Calculated properties

* the transition state of the gas-phase oxygen transfer IrCl(CO)3 + N2O → IrOCl(CO)3 + N2, singlet path: ωB97X-D3(BJ) N-O distance (breaking bond) 1.67 Å, N-O Mayer bond order (breaking bond) 0.49, Ir-O distance (forming bond) 2.21 Å, Ir-O Mayer bond order (forming bond) 0.53